[rigid-ion Morse (force field)] CaZnO2 (R3m): c11 = 111.8 GPa, c12 = 70.13 GPa, c13 = 74.62 GPa, c33 = 203.6 GPa, c44 = -4.40 GPa
[PBE] CaCuV4O12 (P-1, #2), +1.5% biaxial (001) strain at constant perpendicular cell length: largest local magnetic moment (spin contribution) = 0.593 μB, energy relative to the unstrained structure = 1.335 meV per atom, average in-plane stress (tensile positive) = 1.332 GPa
[revTPSS] 4H-ZnS (remark: doubtful: it includes the strain energy of another functional's geometry): relative energy vs. the R3m polymorph = 0.17 meV per atom
[PBEsol] GaS, 2D slab, uniaxially strained in-plane by -1.5%, normal to a shortest lattice vector: computed energy gap = 2.4 eV